Simulation summary

GGA-PBEsol run on LaErCu2Si2 (space group P-3m1) finished: density = 7.079 g cm⁻³, avg. NN distance rNN = 2.615 Å, unit-cell edge length a = 4.151 Å, c-axis lattice parameter = 7.694 Å, average distance from the Er site to its 12 nearest neighbors = 2.969 Å